harmonic transition-state theory on RPBE//rev-vdW-DF2 run on reaction MoO2(acac)2* → MoO2(CH3C(O)CC(CH3)O)(acac)* + H* on Mo(110) precovered with 9.1 CO per nm², 1.75 nm² cell, acac: acetylacetonate (remark: may be too fast, as any rise to the separated fragments isn't counted; the reactant is unbound in this method, so this means little) finished: log10(k1/s⁻¹), forward step, T = 200 °C = -1.4, log10(k1/s⁻¹), forward step, T = 300 °C = 1.1, log10(k1/s⁻¹), forward step, T = 400 °C = 2.9
harmonic transition-state theory on r²SCAN+rVV10//rev-vdW-DF2 run on surface reaction HCOOH* → HCOO* + H* over Ir(111) at a Me-amd coverage of 2.5 per nm², 1.61 nm² cell, Me-amd: N,N'-dimethylacetamidinate (remark: the same calculation in rev-vdW-DF2 missed its lab check on clean surfaces' barriers; the barrier may be too high, as the path starts above the reactants' lowest state) finished: log10(k1/s⁻¹), forward step, T = 200 °C = 9.7, log10(k1/s⁻¹), forward step, T = 300 °C = 10.0, log10(k1/s⁻¹), forward step, T = 400 °C = 10.2, 300 °C reverse rate constant per site at unit coverages, log10(k/s⁻¹) = 4.6